DFT results

BEEF-vdW run on Na3CrSiCO7 [P21/m] (remark: doubtful) finished: directionally averaged hole effective mass (harmonic mean) = 5.195 m₀
DFT (LDA) run on SnSi2Ge3 [Pmm2], Al substituting for Sn (site 2 of 2), 1 in 8 finished: substitutional energy = 0.04 eV
optB86b-vdW run on Sc₄C₃ (scandium carbide) [#220], Na at the Sc position, 1 out of 16 (remark: doubtful: it includes the strain energy of another functional's geometry) finished: substitutional energy = 4.09 eV
DFT (r2SCAN) run on Al2CuSc3, slab cut parallel to the (101) plane, ≈12-Å-thick layer, film plane {310} in the underlying cubic frame, outermost Al exchanged for In finished: E_vac − E_F = 3.54 eV
DFT (PBEsol) run on CGaMo2, slab cut parallel to the (10-10) plane, ~8 Å thick, outermost Ga replaced by Sn finished: E_vac − E_F = 4.32 eV
vdW-DF-C09 run on F8HfSn2, freestanding sheet finished: ionization energy = 6.53 eV
DFT (r2SCAN) run on H2LiN, neutral H vacancy defect (Vac(H)) in a sheet, 48-atom simulation cell finished: ionization energy = 4.58 eV
HSE06+D3(BJ) run on S5Se3Sn3Ti [P1], neutral Se vacancy defect (Vac(Se)) (site 2 of 3), relative to the pure elements, supercell of 24 atoms (remark: doubtful: it includes the strain energy of another functional's geometry) finished: energy of formation = 1.84 eV
HSEsol run on C3GeSi [Imm2], Ga replacing C (Ga(C)) (next to 3 C), 1-in-30 replacement finished: near-Fermi-level density of states (DOS, window half-width ≈ 0.4 eV) = 0.068 states/eV per atom
DFT (r2SCAN) run on Ru3Sc4Si (110) surface [P4/mmm], 4.6-Å-thick slab finished: near-Fermi-level density of states (DOS, window half-width ≈ 0.2 eV) = 0.846 states/eV per atom
rMGGAC run on AsIrZr [P31m], neutral As vacancy defect (Vac(As)) (next to 3 Ir and 6 Zr), 27-atom simulation cell finished: near-Fermi-level density of states (DOS, window half-width ≈ 0.4 eV) = 0.525 states/eV per atom
TM run on Pd3Se2 [Cmcm] finished: near-Fermi-level density of states (DOS, window half-width ≈ 0.4 eV) = 0.622 states/eV per atom
DFT (PBEsol) run on AlNbNiRu (100) surface [I-4m2], 8.0-Å-thick slab finished: E_surf = 2.47 J m-2
DFT (r2SCAN) run on stannite-type Cu2HgSiTe4, In replacing Si (In(Si)), 1-in-5 replacement (remark: doubtful) finished: substitutional energy = -0.77 eV
HSE06+D3 run on Mo2S2SeTe [C2/m], freestanding sheet, 3-layer stack finished: average nearest-neighbour interatomic distance = 2.451 Å, out-of-plane distance between the outermost atoms = 17.05 Å, average spacing between adjacent layers = 6.714 Å
BEEF-vdW run on Al5Co4Pd (101) surface [P4/mmm], 11.0-Å-thick slab finished: E_vac − E_F = 4.35 eV
PBEsol+SOC run on Mg2Mo3O8 [P6_3mc], Mn replacing Mo (Mn(Mo)), 1-in-6 replacement (remark: doubtful: a label or description may not fit the structure that was computed) finished: total magnetization of the cell = 1.001 μB, largest atomic spin magnetic moment = 1.579 μB, maximum absolute site-resolved orbital moment m_orb = 0.008 μB
SevenNet-l3i5 (machine-learned potential) run on Ga2Pt9Ta [P4/mmm], Pb replacing Ga (Pb(Ga)), 1-in-8 replacement finished: substitutional energy = 1.32 eV
DFT (LDA) run on S3Sc2 [Fddd], Ni replacing Sc (Ni(Sc)) (site 2 of 2), 1-in-16 replacement (remark: doubtful: it includes the strain energy of another functional's geometry) finished: substitutional energy = 6.13 eV
DFT (PBEsol) run on Sc8CS4 [R-3m] finished: B_0 = 89 GPa
DFT (r2SCAN) run on CuFe4MnO8 [F-43m], neutral Cu on the Fe site (Cu(Fe)), relative to the pure elements, supercell of 28 atoms (remark: doubtful) finished: energy of formation = 2.02 eV
DFT (r2SCAN) run on IrNi3 [P4/mmm], In replacing Ir (In(Ir)), 1-in-8 replacement finished: near-Fermi-level density of states (DOS, window half-width ≈ 0.4 eV) = 1.151 states/eV per atom, spin polarization around the Fermi energy = -48.04 %, total magnetization of the cell = 22.54 μB, largest atomic spin magnetic moment = 0.893 μB
DFT (PBEsol) run on Al2B2CrMn [C2/m] finished: atomic volume = 11.1 Å3/atom
AM05 run on LaO2 [Immm], Zr replacing La (Zr(La)), 1-in-10 replacement (remark: doubtful: it includes the strain energy of another functional's geometry) finished: substitutional energy = 1.13 eV